Relaxed structures from a DFT study of Ta on Ti's site at the prismatic ⟨a⟩ edge dislocation in Ti (P63/mmc)

They can include metastable forms and reference structures, such as a clean host or a free molecule. Learned potentials proposed many of the starting structures, and made any amorphous part.

The defect in the dipole's cell (TaTi647), relaxed in PBEsol with the first 416 atoms held:
648
Lattice="39.0903 0 0 1.3669 30.2865 0 0 0 9.1859" pbc="T T T"
Ti 23.411 1.481 0.001
Ti 35.373 1.464 0.001
Ti 38.375 1.549 0.001
Ti 20.424 1.571 0.001
Ti 2.349 1.72 0.001
Ti 17.387 1.731 0.001
Ti 5.351 1.794 0.001
Ti 8.366 1.8 0.001
Ti 11.387 1.804 0.001
Ti 14.396 1.802 0.001
Ti 24.913 3.932 0.001
Ti 27.893 3.876 0.001
Ti 30.874 3.868 0.001
Ti 33.861 3.909 0.001
Ti 21.937 4.013 0.001
Ti 36.849 3.979 0.001
Ti 0.764 4.079 0.001
Ti 18.945 4.115 0.001
Ti 3.854 4.269 0.001
Ti 6.862 4.295 0.001
Ti 9.87 4.295 0.001
Ti 12.877 4.305 0.001
Ti 15.878 4.289 0.001
Ti 26.432 6.398 0.001
Ti 29.382 6.362 0.001
Ti 32.337 6.375 0.001
Ti 35.302 6.436 0.001
Ti 23.477 6.478 0.001
Ti 38.282 6.525 0.001
Ti 2.228 6.642 0.002
Ti 20.506 6.574 0.001
Ti 17.483 6.685 0.001
Ti 5.391 6.898 0.001
Ti 8.375 6.884 0.002
Ti 11.351 6.891 0.001
Ti 14.333 6.92 0.001
Ti 27.943 8.894 0.002
Ti 30.827 8.877 0.002
Ti 33.71 8.913 0.002
Ti 25.071 8.961 0.001
Ti 36.578 9 0.001
Ti 22.211 9.059 0.001
Ti 39.423 9.109 0.001
Ti 19.377 9.171 0.001
Ti 3.113 9.296 0.001
Ti 16.602 9.344 0.001
Ti 5.839 9.607 0.001
Ti 8.523 9.632 0
Ti 11.192 9.638 0.001
Ti 13.875 9.627 0
Ti 20.923 11.703 0.001
Ti 1.561 11.802 0.001
Ti 18.141 11.864 0.001
Ti 4.327 12.024 0.001
Ti 15.372 12.058 0
Ti 7.117 12.158 0
Ti 9.85 12.176 0
Ti 12.583 12.172 0
Ti 19.621 14.385 0.001
Ti 2.85 14.49 0
Ti 16.836 14.532 0
Ti 5.649 14.619 0
Ti 14.035 14.642 0
Ti 8.451 14.713 0
Ti 11.234 14.721 0
Ti 18.288 17.035 0.001
Ti 4.19 17.102 0
Ti 15.478 17.134 0
Ti 7.008 17.199 0
Ti 12.66 17.216 0
Ti 9.834 17.254 0
Ti 16.933 19.626 0.001
Ti 5.546 19.679 0
Ti 8.393 19.742 0
Ti 14.098 19.705 0
Ti 11.25 19.751 0
Ti 4.048 22.139 0
Ti 18.423 22.095 0.001
Ti 6.919 22.209 0
Ti 9.806 22.24 0
Ti 12.693 22.23 0
Ti 15.567 22.177 0
Ti 17.145 24.63 0.001
Ti 5.343 24.656 0.001
Ti 8.299 24.703 0.001
Ti 11.252 24.716 0.001
Ti 14.201 24.69 0
Ti 3.774 27.076 0.001
Ti 6.763 27.138 0.001
Ti 15.732 27.129 0.001
Ti 18.709 27.059 0.001
Ti 9.754 27.17 0.001
Ti 12.748 27.167 0.001
Ti 23.264 29.322 0.001
Ti 2.236 29.48 0.001
Ti 20.234 29.476 0.001
Ti 5.241 29.573 0.001
Ti 8.236 29.614 0.001
Ti 11.249 29.623 0.001
Ti 14.257 29.614 0.001
Ti 17.243 29.571 0.001
Ti 21.884 0.766 2.297
Ti 36.899 0.769 2.298
Ti 0.867 0.935 2.298
Ti 18.854 0.921 2.297
Ti 3.864 1.004 2.298
Ti 6.856 1.041 2.298
Ti 9.875 1.048 2.298
Ti 12.889 1.037 2.298
Ti 15.872 0.995 2.297
Ti 26.385 3.129 2.298
Ti 29.379 3.104 2.298
Ti 32.376 3.125 2.298
Ti 23.403 3.187 2.298
Ti 35.368 3.178 2.298
Ti 20.412 3.292 2.297
Ti 38.373 3.281 2.298
Ti 2.346 3.454 2.298
Ti 5.339 3.489 2.298
Ti 8.357 3.471 2.298
Ti 11.383 3.473 2.298
Ti 14.395 3.491 2.297
Ti 17.376 3.454 2.297
Ti 24.949 5.619 2.298
Ti 27.9 5.572 2.298
Ti 30.854 5.567 2.298
Ti 33.814 5.604 2.298
Ti 22 5.694 2.297
Ti 36.776 5.669 2.298
Ti 0.678 5.772 2.298
Ti 19.022 5.796 2.297
Ti 3.771 5.925 2.298
Ti 6.843 5.861 2.298
Ti 9.865 5.852 2.298
Ti 12.887 5.869 2.298
Ti 15.95 5.94 2.297
Ti 29.377 8.042 2.298
Ti 23.627 8.146 2.298
Ti 26.494 8.072 2.298
Ti 32.266 8.056 2.298
Ti 35.148 8.111 2.298
Ti 20.787 8.239 2.297
Ti 38.002 8.199 2.298
Ti 1.756 8.311 2.298
Ti 7.156 8.42 2.299
Ti 9.861 8.409 2.297
Ti 12.566 8.43 2.298
Ti 17.958 8.35 2.297
Ti 4.507 8.522 2.297
Ti 15.214 8.545 2.297
Ti 25.107 10.613 2.298
Ti 22.278 10.708 2.297
Ti 36.501 10.655 2.298
Ti 19.467 10.822 2.297
Ti 39.325 10.765 2.298
Ti 3.027 10.933 2.298
Ti 8.491 11.031 2.296
Ti 11.216 11.036 2.297
Ti 16.682 10.976 2.297
Ti 5.783 11.106 2.297
Ti 13.925 11.126 2.296
Ti 20.94 13.322 2.297
Ti 1.539 13.408 2.297
Ti 18.159 13.468 2.297
Ti 4.312 13.583 2.297
Ti 15.382 13.616 2.296
Ti 7.101 13.678 2.296
Ti 9.845 13.676 2.296
Ti 12.59 13.691 2.296
Ti 19.62 15.993 2.297
Ti 2.842 16.089 2.297
Ti 16.836 16.133 2.297
Ti 5.642 16.208 2.297
Ti 14.029 16.231 2.296
Ti 8.444 16.283 2.297
Ti 11.225 16.29 2.296
Ti 4.16 18.729 2.297
Ti 18.306 18.656 2.297
Ti 6.988 18.82 2.297
Ti 12.653 18.835 2.297
Ti 15.484 18.76 2.297
Ti 9.82 18.866 2.297
Ti 5.482 21.335 2.297
Ti 16.987 21.277 2.297
Ti 8.358 21.395 2.297
Ti 11.242 21.402 2.297
Ti 14.12 21.357 2.297
Ti 3.851 23.811 2.297
Ti 15.668 23.847 2.297
Ti 18.626 23.76 2.297
Ti 6.816 23.886 2.297
Ti 9.772 23.919 2.297
Ti 12.721 23.905 2.297
Ti 20.179 26.227 2.297
Ti 2.291 26.268 2.297
Ti 5.279 26.346 2.297
Ti 17.201 26.312 2.297
Ti 8.265 26.399 2.297
Ti 11.247 26.414 2.297
Ti 14.226 26.38 2.297
Ti 21.695 28.668 2.297
Ti 39.85 28.698 2.297
Ti 3.764 28.789 2.297
Ti 6.75 28.849 2.297
Ti 15.731 28.833 2.297
Ti 18.706 28.764 2.297
Ti 9.744 28.885 2.297
Ti 12.745 28.879 2.297
Ti 23.411 1.481 4.594
Ti 35.373 1.464 4.594
Ti 38.375 1.549 4.594
Ti 20.424 1.571 4.594
Ti 2.349 1.72 4.594
Ti 17.387 1.73 4.594
Ti 5.351 1.794 4.594
Ti 8.366 1.8 4.594
Ti 11.387 1.803 4.594
Ti 14.396 1.802 4.594
Ti 24.913 3.932 4.594
Ti 27.893 3.875 4.594
Ti 30.874 3.868 4.594
Ti 33.861 3.909 4.594
Ti 21.937 4.013 4.594
Ti 36.849 3.979 4.594
Ti 0.764 4.079 4.594
Ti 18.945 4.115 4.594
Ti 3.854 4.269 4.594
Ti 6.862 4.295 4.594
Ti 9.87 4.295 4.594
Ti 12.877 4.305 4.594
Ti 15.878 4.289 4.594
Ti 26.432 6.398 4.594
Ti 29.382 6.362 4.594
Ti 32.337 6.375 4.594
Ti 35.302 6.436 4.594
Ti 23.477 6.478 4.594
Ti 38.282 6.525 4.594
Ti 2.228 6.642 4.595
Ti 20.506 6.574 4.594
Ti 17.483 6.685 4.594
Ti 5.39 6.898 4.594
Ti 8.375 6.884 4.595
Ti 11.351 6.89 4.594
Ti 14.332 6.92 4.594
Ti 27.943 8.894 4.594
Ti 30.827 8.877 4.595
Ti 33.71 8.913 4.595
Ti 25.071 8.961 4.594
Ti 36.578 9 4.594
Ti 22.211 9.059 4.594
Ti 39.423 9.109 4.594
Ti 19.377 9.171 4.594
Ti 3.113 9.296 4.594
Ti 16.602 9.344 4.594
Ti 5.839 9.607 4.594
Ti 8.523 9.632 4.593
Ti 11.192 9.638 4.594
Ti 13.875 9.628 4.593
Ti 20.923 11.703 4.594
Ti 1.561 11.802 4.594
Ti 18.142 11.864 4.594
Ti 4.327 12.024 4.593
Ti 15.372 12.058 4.593
Ti 7.117 12.158 4.593
Ti 9.85 12.176 4.593
Ti 12.583 12.172 4.593
Ti 19.621 14.385 4.594
Ti 2.85 14.49 4.593
Ti 16.836 14.532 4.593
Ti 5.649 14.619 4.593
Ti 14.035 14.642 4.593
Ti 8.451 14.714 4.593
Ti 11.234 14.721 4.593
Ti 18.288 17.035 4.594
Ti 4.19 17.102 4.593
Ti 15.478 17.134 4.593
Ti 7.008 17.199 4.593
Ti 12.66 17.216 4.593
Ti 9.834 17.254 4.593
Ti 16.933 19.626 4.593
Ti 5.546 19.679 4.593
Ti 8.393 19.742 4.593
Ti 14.098 19.705 4.593
Ti 11.25 19.751 4.593
Ti 4.048 22.139 4.593
Ti 18.423 22.095 4.593
Ti 6.919 22.209 4.593
Ti 9.806 22.24 4.593
Ti 12.693 22.23 4.593
Ti 15.567 22.177 4.593
Ti 17.145 24.63 4.593
Ti 5.343 24.656 4.594
Ti 8.299 24.703 4.593
Ti 11.252 24.716 4.593
Ti 14.201 24.69 4.593
Ti 3.774 27.076 4.594
Ti 6.763 27.138 4.594
Ti 15.732 27.129 4.594
Ti 18.709 27.059 4.594
Ti 9.754 27.17 4.594
Ti 12.748 27.167 4.594
Ti 23.264 29.322 4.594
Ti 2.236 29.48 4.594
Ti 20.234 29.476 4.594
Ti 5.241 29.573 4.594
Ti 8.236 29.614 4.594
Ti 11.249 29.623 4.594
Ti 14.257 29.615 4.594
Ti 17.243 29.571 4.594
Ti 21.884 0.766 6.89
Ti 36.899 0.769 6.89
Ti 0.867 0.935 6.891
Ti 18.854 0.92 6.89
Ti 3.864 1.004 6.89
Ti 6.856 1.041 6.891
Ti 9.875 1.048 6.891
Ti 12.889 1.037 6.89
Ti 15.872 0.995 6.89
Ti 26.385 3.129 6.891
Ti 29.379 3.104 6.891
Ti 32.376 3.125 6.891
Ti 23.403 3.187 6.89
Ti 35.368 3.178 6.891
Ti 20.412 3.292 6.89
Ti 38.373 3.281 6.891
Ti 2.346 3.454 6.891
Ti 5.339 3.489 6.891
Ti 8.357 3.471 6.891
Ti 11.383 3.473 6.891
Ti 14.395 3.491 6.89
Ti 17.376 3.454 6.89
Ti 24.949 5.619 6.891
Ti 27.901 5.572 6.891
Ti 30.854 5.567 6.891
Ti 33.814 5.604 6.891
Ti 22 5.694 6.89
Ti 36.776 5.669 6.891
Ti 0.678 5.773 6.891
Ti 19.022 5.796 6.89
Ti 3.771 5.925 6.891
Ti 6.843 5.861 6.89
Ti 9.865 5.852 6.891
Ti 12.887 5.869 6.891
Ti 15.95 5.94 6.89
Ti 29.377 8.042 6.891
Ti 23.627 8.146 6.891
Ti 26.494 8.072 6.891
Ti 32.266 8.056 6.891
Ti 35.148 8.111 6.891
Ti 20.787 8.239 6.89
Ti 38.002 8.199 6.891
Ti 1.756 8.311 6.891
Ti 7.156 8.42 6.893
Ti 9.861 8.409 6.89
Ti 12.566 8.43 6.89
Ti 17.958 8.35 6.89
Ti 4.507 8.522 6.89
Ti 15.214 8.545 6.89
Ti 25.107 10.613 6.891
Ti 22.278 10.708 6.89
Ti 36.501 10.655 6.891
Ti 19.467 10.822 6.89
Ti 39.325 10.765 6.891
Ti 3.027 10.933 6.891
Ti 8.491 11.031 6.889
Ti 11.216 11.037 6.89
Ti 16.682 10.977 6.89
Ti 5.783 11.106 6.89
Ti 13.925 11.126 6.889
Ti 20.94 13.322 6.89
Ti 1.539 13.408 6.89
Ti 18.159 13.468 6.89
Ti 4.312 13.583 6.89
Ti 15.382 13.616 6.889
Ti 7.101 13.678 6.889
Ti 9.845 13.676 6.89
Ti 12.59 13.691 6.889
Ti 19.62 15.993 6.89
Ti 2.842 16.089 6.89
Ti 16.835 16.133 6.89
Ti 5.642 16.209 6.89
Ti 14.029 16.231 6.89
Ti 8.444 16.283 6.89
Ti 11.226 16.29 6.89
Ti 4.16 18.729 6.89
Ti 18.306 18.656 6.89
Ti 6.988 18.82 6.89
Ti 12.653 18.835 6.89
Ti 15.484 18.76 6.89
Ti 9.82 18.866 6.89
Ti 5.482 21.335 6.89
Ti 16.987 21.277 6.89
Ti 8.358 21.395 6.89
Ti 11.242 21.402 6.89
Ti 14.12 21.357 6.89
Ti 3.851 23.811 6.89
Ti 15.668 23.847 6.89
Ti 18.626 23.76 6.89
Ti 6.816 23.886 6.89
Ti 9.772 23.919 6.89
Ti 12.721 23.905 6.89
Ti 20.179 26.227 6.89
Ti 2.291 26.268 6.89
Ti 5.279 26.346 6.89
Ti 17.201 26.312 6.89
Ti 8.265 26.399 6.89
Ti 11.247 26.414 6.89
Ti 14.226 26.38 6.89
Ti 21.695 28.668 6.89
Ti 39.85 28.698 6.89
Ti 3.764 28.789 6.89
Ti 6.75 28.849 6.89
Ti 15.731 28.832 6.89
Ti 18.706 28.764 6.89
Ti 9.744 28.885 6.89
Ti 12.745 28.879 6.89
Ti 26.391 1.419 0.002
Ti 29.386 1.386 0.001
Ti 32.385 1.411 0.001
Ti 29.386 11.418 0.001
Ti 32.225 11.428 0.001
Ti 26.554 11.477 0.001
Ti 35.055 11.506 0.002
Ti 23.73 11.575 0.001
Ti 37.869 11.627 0.001
Ti 27.992 14.007 0.001
Ti 30.789 13.969 0
Ti 33.587 14.026 0.001
Ti 25.191 14.102 0
Ti 36.385 14.143 0.001
Ti 22.401 14.231 0.001
Ti 39.161 14.313 0.001
Ti 26.636 16.628 0.002
Ti 34.92 16.657 0.002
Ti 23.86 16.759 0.001
Ti 37.691 16.821 0.002
Ti 21.082 16.903 0.001
Ti 1.382 16.985 0.001
Ti 28.07 19.159 0.005
Ti 33.465 19.163 0.004
Ti 25.332 19.26 0
Ti 36.205 19.305 0.002
Ti 22.558 19.406 0.001
Ti 19.757 19.526 0.001
Ti 38.986 19.47 0.001
Ti 2.712 19.584 0
Ti 34.74 21.747 0.003
Ti 24.059 21.886 0.001
Ti 37.467 21.933 0.002
Ti 1.204 22.045 0.001
Ti 21.252 21.999 0
Ti 26.201 24.343 -0.001
Ti 29.248 24.42 0
Ti 32.287 24.423 0.003
Ti 23.086 24.452 0.001
Ti 38.474 24.481 0.001
Ti 2.381 24.582 0.001
Ti 20.097 24.55 0.001
Ti 24.738 26.792 0.001
Ti 27.727 26.788 0.002
Ti 30.762 26.803 0.002
Ti 33.799 26.787 0.002
Ti 36.797 26.795 0.001
Ti 21.702 26.947 0.001
Ti 39.858 26.966 0.001
Ti 29.244 29.227 0.001
Ti 32.272 29.225 0.001
Ti 26.246 29.26 0.001
Ti 35.275 29.255 0.001
Ti 38.27 29.314 0.001
Ti 24.875 0.685 2.297
Ti 27.874 0.657 2.298
Ti 30.893 0.657 2.298
Ti 33.897 0.687 2.298
Ti 27.948 10.547 2.298
Ti 30.805 10.532 2.298
Ti 33.661 10.57 2.298
Ti 29.374 13.035 2.298
Ti 32.21 13.047 2.298
Ti 26.55 13.1 2.298
Ti 35.035 13.132 2.298
Ti 23.738 13.198 2.297
Ti 37.844 13.248 2.298
Ti 30.781 15.533 2.297
Ti 27.981 15.584 2.297
Ti 33.584 15.606 2.298
Ti 25.183 15.694 2.297
Ti 36.381 15.737 2.298
Ti 22.398 15.836 2.297
Ti 39.16 15.912 2.297
Ti 29.405 18.061 2.297
Ti 32.14 18.07 2.297
Ti 26.639 18.164 2.297
Ti 34.91 18.198 2.297
Ti 23.877 18.347 2.297
Ti 37.669 18.415 2.297
Ti 21.103 18.515 2.297
Ti 1.352 18.601 2.297
Ti 28.11 20.62 2.298
Ta 30.761 20.628 2.295
Ti 33.415 20.635 2.298
Ti 25.402 20.857 2.296
Ti 36.123 20.918 2.299
Ti 22.651 21.049 2.296
Ti 38.881 21.12 2.298
Ti 2.621 21.238 2.297
Ti 19.838 21.173 2.297
Ti 27.778 23.354 2.297
Ti 30.769 23.393 2.299
Ti 33.76 23.368 2.298
Ti 24.655 23.552 2.298
Ti 36.904 23.603 2.297
Ti 21.61 23.662 2.297
Ti 39.954 23.716 2.297
Ti 26.246 25.973 2.298
Ti 29.251 25.978 2.297
Ti 32.272 25.985 2.298
Ti 35.282 25.99 2.297
Ti 23.176 26.124 2.297
Ti 38.375 26.166 2.297
Ti 24.735 28.516 2.297
Ti 27.732 28.472 2.297
Ti 30.755 28.478 2.297
Ti 33.781 28.478 2.298
Ti 36.786 28.529 2.297
Ti 26.39 1.419 4.594
Ti 29.387 1.386 4.595
Ti 32.385 1.411 4.594
Ti 29.386 11.418 4.595
Ti 32.225 11.428 4.595
Ti 26.554 11.477 4.594
Ti 35.055 11.506 4.594
Ti 23.73 11.575 4.594
Ti 37.869 11.627 4.594
Ti 27.992 14.007 4.594
Ti 30.789 13.969 4.596
Ti 33.587 14.026 4.594
Ti 25.191 14.102 4.595
Ti 36.385 14.143 4.595
Ti 22.401 14.231 4.594
Ti 39.161 14.314 4.594
Ti 26.636 16.627 4.593
Ti 29.408 16.561 4.596
Ti 32.146 16.564 4.596
Ti 34.92 16.657 4.593
Ti 23.86 16.759 4.593
Ti 37.691 16.821 4.593
Ti 21.082 16.903 4.594
Ti 1.382 16.985 4.594
Ti 28.069 19.158 4.591
Ti 30.768 19.199 4.62
Ti 33.466 19.163 4.591
Ti 25.332 19.26 4.594
Ti 36.205 19.305 4.594
Ti 22.558 19.406 4.593
Ti 19.757 19.526 4.593
Ti 38.986 19.47 4.593
Ti 2.712 19.584 4.593
Ti 26.775 21.739 4.59
Ti 34.74 21.747 4.6
Ti 24.059 21.886 4.593
Ti 29.42 21.864 4.614
Ti 32.098 21.869 4.612
Ti 37.467 21.933 4.594
Ti 1.204 22.045 4.593
Ti 21.252 21.999 4.593
Ti 26.201 24.343 4.596
Ti 35.347 24.348 4.596
Ti 29.25 24.42 4.593
Ti 32.288 24.424 4.595
Ti 23.087 24.452 4.593
Ti 38.474 24.481 4.593
Ti 2.381 24.582 4.593
Ti 20.097 24.55 4.594
Ti 24.738 26.792 4.594
Ti 27.728 26.787 4.593
Ti 30.761 26.804 4.594
Ti 33.8 26.788 4.594
Ti 36.797 26.794 4.594
Ti 21.702 26.947 4.594
Ti 39.858 26.966 4.594
Ti 29.244 29.227 4.594
Ti 32.272 29.224 4.594
Ti 26.246 29.259 4.594
Ti 35.276 29.256 4.594
Ti 38.27 29.314 4.594
Ti 24.876 0.685 6.891
Ti 27.873 0.657 6.891
Ti 30.894 0.657 6.891
Ti 33.897 0.687 6.891
Ti 27.949 10.546 6.891
Ti 30.805 10.533 6.891
Ti 33.661 10.57 6.891
Ti 29.374 13.037 6.891
Ti 32.21 13.049 6.891
Ti 26.55 13.099 6.891
Ti 35.034 13.131 6.891
Ti 23.738 13.198 6.89
Ti 37.845 13.248 6.891
Ti 30.781 15.54 6.891
Ti 27.977 15.585 6.89
Ti 33.587 15.607 6.891
Ti 25.183 15.696 6.89
Ti 36.382 15.739 6.89
Ti 22.398 15.835 6.89
Ti 39.159 15.912 6.89
Ti 29.397 18.076 6.89
Ti 32.147 18.083 6.889
Ti 26.639 18.164 6.89
Ti 34.911 18.2 6.89
Ti 23.875 18.346 6.89
Ti 37.67 18.415 6.89
Ti 21.103 18.516 6.89
Ti 1.352 18.601 6.89
Ti 28.105 20.609 6.89
Ti 30.761 20.646 6.888
Ti 33.42 20.626 6.89
Ti 25.4 20.858 6.888
Ti 36.127 20.919 6.891
Ti 22.65 21.049 6.889
Ti 38.882 21.119 6.891
Ti 2.621 21.238 6.89
Ti 19.837 21.173 6.89
Ti 27.791 23.343 6.889
Ti 30.768 23.401 6.89
Ti 33.745 23.356 6.891
Ti 24.651 23.552 6.89
Ti 36.907 23.603 6.89
Ti 21.611 23.662 6.89
Ti 39.954 23.716 6.89
Ti 26.247 25.975 6.891
Ti 29.249 25.982 6.89
Ti 32.273 25.987 6.891
Ti 35.28 25.991 6.89
Ti 23.176 26.123 6.89
Ti 38.375 26.166 6.89
Ti 24.734 28.516 6.89
Ti 27.731 28.473 6.89
Ti 30.755 28.48 6.891
Ti 33.782 28.478 6.89
Ti 36.786 28.53 6.89
Ti 29.407 16.56 9.183
Ti 32.146 16.566 9.184
Ti 30.769 19.195 9.157
Ti 26.775 21.739 9.179
Ti 29.421 21.863 9.172
Ti 32.099 21.868 9.166
Ti 35.347 24.348 9.185
